Simulation summary

| compound | system | theory | remark | bond dissociation energy at 0 K [eV] |
|---|---|---|---|---|
| the gas-phase dissociation AlCl2(dmp) → AlCl(dmp) + Cl | dmp: 3-dimethylaminopropyl | B2GP-PLYP-D3(BJ)//ωB97X-D3(BJ) | not checked against measurements | 5.41 |